DFT results

PET-OMat-S (machine-learned potential) gives clinopyroxene SrCoGe₂O₆ (remark: without LO-TO splitting) a top optical phonon of 771 cm-1. DFT-PBEsol gives In replacing Zn (In_Zn) (site 4 of 4) in Hg₂Zn₄STe₅ (space group P1, no. 1) (1/12 substitution) a substitution energy of 0.81 eV. DFT-HSE06 gives the neutral Lu self-interstitial (Luᵢ) in YLuS₃ (space group Cmcm, no. 63) (pure-element reservoirs, 30-atom supercell) (remark: doubtful: it includes the strain energy of another functional's geometry) a defect formation energy of 2.64 eV. HSE12s predicts that the (112̄0) LaScSe₂ surface (space group R3̄m, no. 166) (slab thickness = 7.9 Å) (remark: doubtful: it includes the strain energy of another functional's geometry) has a surface energy of 0.88 J/m2. DFT-PBEsol predicts that CdZn₄S₂Te₃ (space group R3m, no. 160) has an elastic Debye temperature of 237.0 K. DFT-r2SCAN predicts that the (100) ferric arsenate surface (space group Pmn2₁, no. 31) (slab thickness = 5.8 Å) (remark: not the ground state) has a surface energy of 0.70 J/m2. DFT-HSE06 gives Ir replacing Co (Ir_Co) (site 2 of 3) in Co₃NiSi₂ (space group Pmn2₁, no. 31) (1/12 substitution) (remark: doubtful: it includes the strain energy of another functional's geometry) a substitution energy of -0.61 eV. DFT-r2SCAN predicts that S replacing P (S_P) (next to 1 Al and 3 Ga) in Ga₇AlN₆P₂ (space group Cm, no. 8) (1/4 substitution) has a lattice constant a of 12.49 Å, a lattice constant b of 3.331 Å, a lattice constant c of 11.59 Å, a mean distance from the doped site to its 4 nearest neighbours of 2.327 Å and a change in volume per atom of 0.769 %. SOGGA11 predicts that Ga replacing Zn (Ga_Zn) in perovskite zinc metagermanate (space group Pnma, no. 62) (1/8 substitution) (remark: doubtful) has a substitution energy of 0.92 eV. AM05 gives a neutral Mg vacancy (next to 4 Te) in Mg4STe3 (space group Pmm2) (32-atom cell) (remark: doubtful: the moment doesn't fit the electron count, so bands are partly filled on this k-mesh) a net spin moment of the cell of 1.778 μB and a largest spin moment on one atom of 0.192 μB. DFT-PBEsol predicts that Zn substituting for Cu in Ag2CuSbTe4 (space group I-42m) (1 in 5) has a density of states within about 0.4 eV of the Fermi level of 0.447 states/eV per atom. BLYP predicts that a neutral K vacancy in Cs2K2HgAs2 (space group R-3m) (28-atom cell, from the pure elements) (remark: doubtful: it includes the strain energy of another functional's geometry) has a defect formation energy of 1.64 eV. optPBE-vdW gives the (110) CdSn₃Se₄ surface (space group P4/mmm, no. 123) (slab thickness = 14.7 Å) (remark: doubtful: it includes the strain energy of another functional's geometry) a surface energy of 0.32 J/m2. vdW-DF predicts that the (110) Mg₂ScZn surface (space group P4mm, no. 99) (slab thickness = 17.8 Å) (remark: doubtful: it includes the strain energy of another functional's geometry) has a surface energy of 0.97 J/m2. BEEF-vdW gives Ta₄ReWMn₂ (space group Pmm2, no. 25) a density of states within about 0.4 eV of the Fermi level of 0.501 states/eV per atom and an energy of mixing from Ta2WMn and Ta2ReMn in the Pmma structure of 0.216 meV/atom. DFT-HSE06 predicts that Lu₂ScHfN₄ (space group Cmmm, no. 65) has a density of states within about 0.4 eV of the Fermi level of 0.128 states/eV per atom. SevenNet-0 (machine-learned potential) gives PdAu₃Al (space group C2/m, no. 12) a volume of 17.0 Å³/atom. r2SCAN+D3(BJ) predicts that a neutral S-on-Pt antisite (next to 6 S) in HfPt2S3Se3 (space group P3m1) (36-atom cell) has a calculated widest gap near the Fermi level of 0.279 eV and a calculated gap between filled and empty levels of 0.279 eV. MS-PBEl gives the (110) surface of WFePt2 (space group P4/mmm) (7.7 Å film) a work function of 4.87 eV. DFT-HSE06 gives a neutral Ir antisite on the Cu site (Ir_Cu) in Ir₃Cu (space group P4/mmm, no. 123) (32-atom supercell, Cu-rich conditions) (remark: doubtful: it includes the strain energy of another functional's geometry) a defect formation energy of 0.09 eV. r2SCAN+D3(BJ)-ATM predicts that N replacing S (N_S) in 1T-niobium disulfide (1/18 substitution) has a density of states within about 0.4 eV of the Fermi level of 0.426 states/eV per atom. HISS predicts that the (100) Mn₃Ni surface (space group I4/mmm, no. 139) (slab thickness = 3.5 Å) has a net moment of 3.48 μB/atom. PBEsol+DMFT predicts that Ca₄TiN₄ (space group P1̄, no. 2) has a largest lasting moment of a d shell in the paramagnet of 0.000 μB and a largest instantaneous moment of a d shell of 1.398 μB. DFT-r2SCAN predicts that Au replacing Cu (Au_Cu) in SrNiCuSi (space group P6̄m2, no. 187) (1/8 substitution) has a substitution energy of -0.21 eV. DFT-r2SCAN gives a neutral Cu antisite on the Sn site (Cu_Sn) (next to 3 Au and 3 In) in AuCuIn₂Sn₄ (space group P3m1, no. 156) (calculated in a cell of 32 atoms) a density of states within about 0.4 eV of the Fermi level of 0.442 states/eV per atom. BLYP gives the (001) surface of Y3AlSe2 (space group Immm) (19.0 Å film) a calculated band gap of 0.00 eV. HSE06+D3(BJ) gives a sheet of Na2PtI6 (space group R-3) (1 layer) an ionization energy of 6.95 eV. rev-vdW-DF2 gives a neutral Re antisite on the Zr site (Re_Zr) in a sheet of ZrReS₄ (pure-element reservoirs, 36-atom supercell) (remark: doubtful: it includes the strain energy of another functional's geometry) a defect formation energy of 1.90 eV. MS-PBEl predicts that Mg2Pd5Ag3Au2 (space group Cm) (remark: doubtful: it includes the strain energy of another functional's geometry) has an energy of formation of -0.34 eV/atom. DFT-r2SCAN gives Sn replacing Cu (Sn_Cu) in Pt₂CuAl (space group P4/mmm, no. 123) (1/8 substitution) a lattice constant a of 3.983 Å, a lattice constant c of 3.547 Å, a mean distance from the doped site to its 12 nearest neighbours of 2.790 Å and a change in volume per atom of 2.321 %. rMS-RPBEl predicts that LaY₄As₅ (space group C2/m, no. 12) has a density of states within about 0.2 eV of the Fermi level of 0.093 states/eV per atom. DFT-PBEsol gives the (112̄0) Ca₂Mg₆Y surface (space group P6/mmm, no. 191) (slab thickness = 13.6 Å) (remark: doubtful) a density of states within about 0.2 eV of the Fermi level of 1.066 states/eV per atom.